Simulation summary

We ran TPSS on Ba8Mg intermetallic in I4/mmm, tetragonal and found that its average DOS within approximately ±0.4 eV of the Fermi level is 1.510 states/eV per atom.